DFT results

At the DFT (PBEsol) level, NiCu4 (I4/m) (cell parameters taken from PdCu4) (remark: without LO-TO splitting) shows a highest-frequency Γ mode without LO–TO splitting of 208 cm⁻¹.
At the DFT (PBEsol) level, ordered Cd0.4Zn0.6Se (R3m) (remark: without LO-TO splitting) shows a highest-frequency Γ mode without LO–TO splitting of 233 cm⁻¹.
At the PET-OMAD-S (machine-learned potential) level, TiTa4 (R-3m) ((0001) in-plane biaxial strain of -2.4%) (remark: without LO-TO splitting) shows a highest-frequency Γ mode without LO–TO splitting of 207 cm⁻¹.
According to GFN1-xTB (tight binding), Pt7Ga (Fm-3m) (remark: without LO-TO splitting) has a highest-frequency Γ mode without LO–TO splitting of 167 cm⁻¹.
According to DFT (r2SCAN), Ag3SnF7 (Cm) (remark: without LO-TO splitting) has a highest-frequency Γ mode without LO–TO splitting of 529 cm⁻¹.
At the DFT (r2SCAN) level, In3Al2N4Sb (R3m) (remark: without LO-TO splitting) shows a highest-frequency Γ mode without LO–TO splitting of 766 cm⁻¹.
According to DFT (PBEsol), Pb3SnS4 (C2/m) ((001) in-plane biaxial strain of +1.5%, no out-of-plane cell relaxation) (remark: without LO-TO splitting) has a highest-frequency Γ mode without LO–TO splitting of 225 cm⁻¹.
According to rVV10, Pb2CdO2I2 (C2/m) (remark: without LO-TO splitting) has a highest-frequency Γ mode without LO–TO splitting of 414 cm⁻¹.
At the DFT (r2SCAN) level, Nb3Rh (Pm-3n) ((001) in-plane biaxial strain of +1.5%) (remark: without LO-TO splitting) shows a highest-frequency Γ mode without LO–TO splitting of 299 cm⁻¹.
According to SevenNet-l3i5 (machine-learned potential), Co4Ti3Fe (Im-3m) (cell parameters taken from Co4Mn3Fe) (remark: without LO-TO splitting) has a highest-frequency Γ mode without LO–TO splitting of 307 cm⁻¹.
At the HSE06+D3(BJ) level, Sc4Se3SCl4 (Fmm2) (+1% biaxial strain in the (001) plane) (remark: without LO-TO splitting) shows a highest-frequency Γ mode without LO–TO splitting of 337 cm⁻¹.
According to PET-OMAD-S (machine-learned potential), Au2SiSe3 (Cmc21) (remark: without LO-TO splitting) has a highest-frequency Γ mode without LO–TO splitting of 425 cm⁻¹.